otherwise hydrogen-saturated 2×1 silicon (001) surface, band of the symmetric Ge-Si stretch of Si bonded to two Cl and two Ge (mixed with the symmetric Si-Cl stretch of Cl bonded to Si; motion of the slab's own bonds; one mode per cell) at the reacting site after the step SiCl2(g) → SiCl2* (at the two atoms of one dimer (bare Ge and bare Ge)), A<sub>cell</sub> = 2.4 nm²
functional: PBEsol
remark: not checked against measurements; the product may have lower forms; less sure, as it couples to atoms that were held; rough, from few k-points
absolute IR intensity A per cell (E ∥ surface, both directions summed): 0.0 km/mol

amorphous SiO<sub>2</sub> surface carrying 4.1 × 10¹⁴ OH/cm², band of the antisymmetric deformation of CH3 bonded to O (4 modes per cell) at the reacting site after the step O-H* + SiPh(OMe)3 → O-SiPh(OMe)2* + MeOH, A<sub>cell</sub> = 1.5 nm²
functional: r2SCAN+rVV10
remark: not checked against measurements; one small patch, and a learned potential made the glass; the product may have lower forms
out-of-plane IR intensity per cell: 7.7 km/mol